{"compound": "(010) In4O3Te3 surface", "space_group": "Cm, no. 8", "system": "6.3 Å film", "method": "GGA-PBEsol", "calculated Eg [eV]": 0.6}
{"compound": "ordered In0.5Ga0.5S", "space_group": "Pmn2_1, no. 31", "method": "LDA", "calculated largest Eg near the Fermi energy [eV]": 1.230, "calculated HOMO-LUMO gap [eV]": 1.230}
{"compound": "(10-10) MgAl surface", "space_group": "R-3m, no. 166", "system": "8.8 Å film", "method": "r²SCAN", "surface energy [J/m2]": 0.8}
{"compound": "ordered Hf0.75Zr0.25N", "space_group": "Pm-3m, no. 221", "system": "S_N (next to 4 Hf and 2 Zr), 1 in 16", "method": "SevenNet-0 (machine-learned potential)", "substitutional energy [eV]": 2.2}
{"compound": "HfVSe4", "space_group": "P2/m, no. 10", "system": "2D form, 2 layers", "method": "LDA", "total magnetic moment per atom [μB per atom]": 0.2}
{"compound": "WMoP3As", "space_group": "Cm", "method": "r2SCAN+rVV10", "remark": "doubtful: it includes the strain energy of another functional's geometry", "formation energy from the elements [eV per atom]": -0.4}
{"compound": "ordered inverse spinel Zn2TiO4", "system": "Ga_Zn (4-fold site), 1 in 8", "method": "GGA-PBE", "substitutional energy [eV]": 0.2}
{"compound": "(11-20) CoNiSi2As2 surface", "space_group": "R3m, no. 160", "system": "6.1 Å film", "method": "GGA-PBE", "⟨dNN⟩ [Å]": 2.348, "geometric slab thickness excluding atomic radii [Å]": 4.184, "shortest interatomic distance [Å]": 2.286}
{"compound": "Cd3Hg3S3Te2Se", "space_group": "P31m, no. 157", "method": "Stillinger-Weber (force field)", "volume per atom [Å³/atom]": 28}
{"compound": "ordered Ga0.5Al0.5N", "space_group": "P3m1, no. 156", "system": "V_N^× (site 6 of 6), 48-atom cell", "method": "GGA-PBEsol", "average outward displacement of the defect's nearest neighbors [Å]": -0.068, "max. displacement of host atoms [Å]": 0.083}
{"compound": "MgZnO2", "space_group": "Cm", "system": "(010) surface, 6.5 Å film", "method": "HSE06@PBE", "calculated Eg [eV]": 3.9, "lab value": "Mg0.5Zn0.5O (alloy): band gap = 4.5 eV (film, metastable solid solution)"}
{"compound": "CaLa", "space_group": "Pm-3m, no. 221", "method": "r²SCAN", "calculated Eg [eV]": 0.0}
{"compound": "Ga2AlNAs2", "space_group": "Pm", "system": "neutral Al vacancy (next to 4 As), 24-atom cell, from the pure elements", "method": "GGA-PBE", "ΔEf [eV]": 2.3}
{"compound": "GeBi3SbSe7", "space_group": "P3m1, no. 156", "system": "Sb_i^×, 36-atom cell, from the pure elements", "method": "PET-MAD-S 1.6 (machine-learned potential)", "remark": "doubtful: it includes the strain energy of another functional's geometry", "ΔEf [eV]": 2.7}
{"compound": "ZrSSe", "space_group": "P3m1", "method": "PET-OMAD-S+D3(BJ) (machine-learned potential)", "formation energy from the elements [eV per atom]": -1.5}
{"compound": "ScBi2AlO6", "space_group": "R3, no. 146", "method": "GGA-PBE", "bulk modulus B [GPa]": 113}
{"compound": "FeSi-type AuBe", "system": "Ga_Au, 1 in 16", "method": "GGA-PBEsol", "a-axis lattice constant [Å]": 4.657, "average bond length at the dopant site (7 nearest neighbors) [Å]": 2.610, "relative change in volume per atom [%]": -0.212}
{"compound": "zinc-blende InP", "space_group": "F-43m", "system": "(110) surface, 16.6 Å film", "method": "SevenNet-0+D3(BJ) (machine-learned potential)", "surface energy [J/m2]": 0.7, "lab value": "surface energy = 0.86 J/m² (single crystal, (110) face, indentation bend fracture)"}
{"compound": "Ga4Al2Sb3As3", "space_group": "Cm", "system": "(010) surface, 18.8 Å film", "method": "GGA-PBEsol", "IP [eV]": 4.7}
{"compound": "MoSe2", "system": "2D form", "method": "HSE06", "IP [eV]": 5.7}
{"compound": "(110) CuTe surface", "space_group": "Fm-3m, no. 225", "system": "3.8 Å film", "method": "GGA-PBEsol", "⟨dNN⟩ [Å]": 2.540, "geometric slab thickness excluding atomic radii [Å]": 2.096, "shortest interatomic distance [Å]": 2.540}
{"compound": "ordered Mg0.625Zn0.375O", "space_group": "I4/mmm, no. 139", "method": "optB88-vdW", "calculated Eg [eV]": 2.2}
{"compound": "(11-20) WC-type MoN surface", "system": "7.1 Å film", "method": "GGA-PBE", "work function [eV]": 4.3, "lab value": "MoN (phase not stated): work function = 5.33 eV (capacitor top electrode material)"}
{"compound": "ordered W0.5Mo0.5Se1.5Te0.5", "space_group": "Pmc2_1, no. 26", "method": "HSE06@PBE", "calculated Eg (direct) [eV]": 1.387}